The (0001) I1 intrinsic stacking fault in BeO in P6$_3$mc (2% biaxial tensile strain in the plane, periodic repeat of 50 Å) was studied in TASK on r²SCAN geometries (remark: not checked against measurements), where its calculated band gap reduction equals 0.039 eV, its ΔE$_{VBM}$ (E$_{VBM}$ minus that of the perfect crystal) equals 0.012 eV and its conduction band offset relative to the perfect crystal (positive upward) equals -0.026 eV.
The (11$\bar{2}$0) prismatic stacking fault in GaN in P6$_3$mc (R = 1/2[1$\bar{1}$01], 30 Å between successive fault planes) was studied in HSE06 on r²SCAN geometries (remark: not checked against measurements), where its calculated band gap reduction equals 0.093 eV, its ΔE$_{VBM}$ (E$_{VBM}$ minus that of the perfect crystal) equals 0.073 eV, its conduction band offset relative to the perfect crystal (positive upward) equals -0.019 eV and its calculated E$_g$ without the fault equals 3.214 eV.
Within r2SCAN, the IDB*-type inversion domain boundary on the (10$\bar{1}$0) plane of CdS in P6$_3$mc (ε$_⊥$ = +3% (tension positive), energies as enthalpies at the resulting constant normal stress, period 30 Å) (remark: not checked against measurements; a shift away from the gap comes only from the repetition) is found to have a calculated band gap reduction of -0.007 eV, a ΔE$_{VBM}$ (E$_{VBM}$ minus that of the perfect crystal) of 0.007 eV and a conduction band offset relative to the perfect crystal (positive upward) of 0.014 eV.
The (111) coherent twin boundary in Ge in Fd$\bar{3}$m (3% out-of-plane compression, with work against the resulting constant stress counted in the energy, periodic array with 35 Å spacing) was studied in HSE06 on r²SCAN geometries (remark: not checked against measurements; a shift away from the gap comes only from the repetition), where its calculated band gap reduction equals 0.052 eV, its ΔE$_{VBM}$ (E$_{VBM}$ minus that of the perfect crystal) equals -0.004 eV and its conduction band offset relative to the perfect crystal (positive upward) equals -0.056 eV.
Within HSE06 on r²SCAN geometries, the (0001) I1 intrinsic stacking fault in ZnO in P6$_3$mc (periodic images 50 Å apart) (remark: may be wrong, to judge by measurements) is found to have a calculated band gap reduction of 0.025 eV, a ΔE$_{VBM}$ (E$_{VBM}$ minus that of the perfect crystal) of 0.013 eV and a conduction band offset relative to the perfect crystal (positive upward) of -0.012 eV.
The (111) coherent twin boundary in ZnTe in F$\bar{4}$3m (rotational twin, 3% out-of-plane tensile strain, constant-stress energetics (work against the stress included), periodic array with 36 Å spacing) was studied in TASK on r²SCAN geometries (remark: not checked against measurements; a shift away from the gap comes only from the repetition), where its calculated band gap reduction equals -0.001 eV, its ΔE$_{VBM}$ (E$_{VBM}$ minus that of the perfect crystal) equals 0.004 eV and its conduction band offset relative to the perfect crystal (positive upward) equals 0.005 eV.
Within TASK on r²SCAN geometries, the (110) antiphase boundary in AlSb in F$\bar{4}$3m (one fault every 32 Å, translated parallel to the plane from the ideal position, stretched 3% perpendicular to it at constant stress, mechanical work included) (remark: not checked against measurements) is found to have a calculated band gap reduction of 0.418 eV, a ΔE$_{VBM}$ (E$_{VBM}$ minus that of the perfect crystal) of 0.226 eV and a conduction band offset relative to the perfect crystal (positive upward) of -0.192 eV.
Within HSE06 on r²SCAN geometries, the (111) coherent twin boundary in GaAs in F$\bar{4}$3m (rotational twin, 3% out-of-plane tensile strain, constant-stress energetics (work against the stress included), periodic array with 34 Å spacing) (remark: not checked against measurements; a shift away from the gap comes only from the repetition) is found to have a calculated band gap reduction of 0.004 eV, a ΔE$_{VBM}$ (E$_{VBM}$ minus that of the perfect crystal) of 0.011 eV and a conduction band offset relative to the perfect crystal (positive upward) of 0.006 eV.
Within r2SCAN, the (111) coherent twin boundary in InSb in F$\bar{4}$3m (rotation twin, in-plane biaxial strain of −2%, repeat distance 34 Å along the normal) (remark: not checked against measurements; a shift away from the gap comes only from the repetition) is found to have a calculated band gap reduction of -0.003 eV, a ΔE$_{VBM}$ (E$_{VBM}$ minus that of the perfect crystal) of 0.007 eV and a conduction band offset relative to the perfect crystal (positive upward) of 0.010 eV.
Within HSE06 on r²SCAN geometries, the I$_2$ stacking fault on (0001) in BN in P6$_3$mc (periodic images 50 Å apart) (remark: a shift away from the gap comes only from the repetition) is found to have a calculated band gap reduction of -0.047 eV, a ΔE$_{VBM}$ (E$_{VBM}$ minus that of the perfect crystal) of -0.001 eV and a conduction band offset relative to the perfect crystal (positive upward) of 0.046 eV.
The I1 stacking fault on (0001) in InAs in P63mc (repeated every 53 Å) was studied in r2SCAN (remark: not checked against measurements; a shift away from the gap comes only from the repetition), where its calculated band gap reduction equals 0.003 eV, its ΔE$_{VBM}$ (E$_{VBM}$ minus that of the perfect crystal) equals -0.003 eV and its conduction band offset relative to the perfect crystal (positive upward) equals -0.006 eV.
The 3SSF(9,3) stacking fault on the (0001) basal plane of SiC in P6$_3$mc (polytype 6H, Zhdanov numbers along the outward normal of the Si face, one fault per 60 Å) was studied in HSE06 on r²SCAN geometries, where its calculated band gap reduction equals 0.607 eV, its ΔE$_{VBM}$ (E$_{VBM}$ minus that of the perfect crystal) equals 0.043 eV, its conduction band offset relative to the perfect crystal (positive upward) equals -0.564 eV and its calculated E$_g$ without the fault equals 2.913 eV.
Within HSE06 on r²SCAN geometries, the prismatic stacking fault on (11-20) in ZnS in P63mc (with a shift of 1/2[1-101], repeated every 31 Å) (remark: not checked against measurements; a shift away from the gap comes only from the repetition) is found to have a calculated band gap reduction of 0.054 eV, a ΔE$_{VBM}$ (E$_{VBM}$ minus that of the perfect crystal) of 0.059 eV and a conduction band offset relative to the perfect crystal (positive upward) of 0.005 eV.
Within r2SCAN, the (110) antiphase boundary in GaP in F$\bar{4}$3m (one fault every 30 Å, translated parallel to the plane from the ideal position, stretched 3% perpendicular to it at constant stress, mechanical work included) (remark: not checked against measurements) is found to have a calculated band gap reduction of 0.446 eV, a ΔE$_{VBM}$ (E$_{VBM}$ minus that of the perfect crystal) of 0.285 eV and a conduction band offset relative to the perfect crystal (positive upward) of -0.161 eV.
Within TASK on r²SCAN geometries, the IDB*-type inversion domain boundary on the (11$\bar{2}$0) plane of InN in P6$_3$mc (periodic images 30 Å apart) (remark: not checked against measurements; a shift away from the gap comes only from the repetition) is found to have a calculated band gap reduction of -0.013 eV, a ΔE$_{VBM}$ (E$_{VBM}$ minus that of the perfect crystal) of 0.009 eV and a conduction band offset relative to the perfect crystal (positive upward) of 0.022 eV.
The inversion domain boundary of Holt's type on (10-10) in AlN in P63mc (after sliding sideways from the ideal structure, repeated every 30 Å) was studied in HSE06 on r²SCAN geometries (remark: not checked against measurements), where its calculated band gap reduction equals 3.533 eV, its ΔE$_{VBM}$ (E$_{VBM}$ minus that of the perfect crystal) equals 2.872 eV, its conduction band offset relative to the perfect crystal (positive upward) equals -0.661 eV and its calculated E$_g$ without the fault equals 5.596 eV.
The (111) coherent twin boundary in InP in F$\bar{4}$3m (rotational twin, ε$_{xx}$ = ε$_{yy}$ = +2% (x, y in the twin plane), one twin every 34 Å) was studied in TASK on r²SCAN geometries (remark: not checked against measurements; a shift away from the gap comes only from the repetition), where its calculated band gap reduction equals -0.018 eV, its ΔE$_{VBM}$ (E$_{VBM}$ minus that of the perfect crystal) equals -0.005 eV and its conduction band offset relative to the perfect crystal (positive upward) equals 0.013 eV.
The (110) antiphase boundary in CdTe in F$\bar{4}$3m (one fault every 31 Å, translated parallel to the plane from the ideal position, stretched 3% perpendicular to it at constant stress, mechanical work included) was studied in HSE06 on r²SCAN geometries (remark: not checked against measurements), where its calculated band gap reduction equals 0.617 eV, its ΔE$_{VBM}$ (E$_{VBM}$ minus that of the perfect crystal) equals 0.451 eV, its conduction band offset relative to the perfect crystal (positive upward) equals -0.167 eV and its calculated E$_g$ without the fault equals 1.351 eV.
Within TASK on r²SCAN geometries, the (111) coherent twin boundary in C in Fd$\bar{3}$m (ε$_⊥$ = +3% (tension positive), energies as enthalpies at the resulting constant normal stress, period 36 Å) (remark: not checked against measurements; a shift away from the gap comes only from the repetition) is found to have a calculated band gap reduction of -0.040 eV, a ΔE$_{VBM}$ (E$_{VBM}$ minus that of the perfect crystal) of 0.018 eV and a conduction band offset relative to the perfect crystal (positive upward) of 0.058 eV.
Within HSE06 on r²SCAN geometries, the IDB*-type inversion domain boundary on the (10$\bar{1}$0) plane of CdSe in P6$_3$mc (with a lateral rigid-body shift off the ideal structure, periodically repeated every 30 Å) (remark: not checked against measurements; a shift away from the gap comes only from the repetition) is found to have a calculated band gap reduction of -0.017 eV, a ΔE$_{VBM}$ (E$_{VBM}$ minus that of the perfect crystal) of 0.001 eV and a conduction band offset relative to the perfect crystal (positive upward) of 0.018 eV.
Within r2SCAN, the (111) coherent twin boundary in AlAs in F$\bar{4}$3m (rotation twin, in-plane biaxial strain of −2%, repeat distance 36 Å along the normal) (remark: not checked against measurements; a shift away from the gap comes only from the repetition) is found to have a calculated band gap reduction of -0.045 eV, a ΔE$_{VBM}$ (E$_{VBM}$ minus that of the perfect crystal) of 0.010 eV and a conduction band offset relative to the perfect crystal (positive upward) of 0.054 eV.